C10H14O5 (space group Cc) by r2SCAN+rVV10 → volume per atom 8.1 Å^3/atom